First-principles data

compound; space group; functional; smallest commensurate supercell area on Ni(001) with at most 2% strain [Å²]; misfit strain for the best simple lattice match to Ni(001) [%]
monoclinic FeMnO₂; Cc, no. 9; r²SCAN; 109; 5.3